{"compound": "β-Al2TiO5", "space_group": "Cmcm", "system": "Zn substituting for Al, 1 in 12", "method": "DFT (LDA)", "net μ_spin per cell [μB]": 1, "maximum spin magnetic moment on a single atom [μB]": 0.261}
{"compound": "MgLa2", "space_group": "#63", "method": "MACE-MPA-0 (machine-learned potential)", "heat of formation [eV atom⁻¹]": -0.1}
{"compound": "ordered SrPd2P0.5Sb1.5", "space_group": "#115", "method": "DFT (r2SCAN)", "lattice constant a [Å]": 4.603, "cell length c [Å]": 10.51}
{"compound": "PdNi2B (001) surface", "space_group": "#63", "system": "6.6 Å thick film", "method": "PET-OMat-S (machine-learned potential)", "E_surf [J m-2]": 1.9}
{"compound": "Ti2SnPtSe8", "space_group": "#12", "system": "2D sheet, 2-layer slab", "method": "HSE06+D3", "calculated bandgap energy [eV]": 0.7}
{"compound": "ordered Zr0.75Ti0.25Te2", "space_group": "#166", "system": "2D sheet, 1L", "method": "r²SCAN+D3(BJ)", "heat of formation [eV atom⁻¹]": -0.9}
{"compound": "Ca5Mg4Y (101) surface", "space_group": "#123", "system": "11.4 Å thick film", "method": "DFT (r2SCAN)", "E_surf [J m-2]": 0.7}
{"compound": "MoCo2Al", "space_group": "#225", "method": "PET-OMat-S (machine-learned potential)", "polycrystalline longitudinal sound velocity [km s⁻¹]": 5.497, "aggregate shear-wave velocity V_S [km s⁻¹]": 2.365, "Θ_D (elastic) [K]": 340.7}
{"compound": "Ru2PtAl3 (010) surface", "space_group": "#65", "system": "12.6 Å thick film", "method": "DFT (r2SCAN)", "E_surf [J m-2]": 2.5}
{"compound": "AuAg14Bi", "space_group": "#38", "system": "neutral V_Ag center (site 3 of 7), supercell size: 32 atoms, reference: pure elements", "method": "DFT (LDA)", "remark": "doubtful: it includes the strain energy of another functional's geometry", "formation energy E_f [eV]": 1.3}
{"compound": "TaPt2 (110) surface", "space_group": "#139", "system": "4.8 Å thick film", "method": "r²SCAN+SOC", "remark": "doubtful: it includes the strain energy of another functional's geometry", "E_surf [J m-2]": 1.9}
{"compound": "HfSn2S3Se3", "space_group": "#146", "system": "2D sheet, 2-layer slab", "method": "r²SCAN+D3(BJ)", "remark": "doubtful", "E_vac − E_CBM [eV]": 5.6}
{"compound": "Ni2AgCuIn8", "space_group": "#89", "system": "Au_Ni center (site 2 of 2), 1-in-4 replacement", "method": "OFR2", "remark": "doubtful: it includes the strain energy of another functional's geometry", "substitution energy [eV]": -0.1}
{"compound": "Ni5Si", "space_group": "Pmmn", "method": "HSE03", "average DOS within approximately ±0.4 eV of the Fermi level [states/eV per atom]": 0.323, "DOS spin polarization near E_F [%]": -32.75, "maximum spin magnetic moment on a single atom [μB]": 0.786}
{"compound": "Ag2Bi2O2SSe", "space_group": "#99", "system": "Sn_Bi center (site 2 of 2), 1-in-8 replacement", "method": "r²SCAN+D3(BJ)", "lattice constant a [Å]": 3.934, "cell length c [Å]": 9.306, "mean dopant-site bond length (CN = 4) [Å]": 2.251, "relative variation of the volume per atom [%]": -0.564}
{"compound": "wurtzite ZnO", "space_group": "#186", "method": "B1WC", "calculated bandgap energy [eV]": 2.2, "measured": "band gap = 3.4 eV (298 K)"}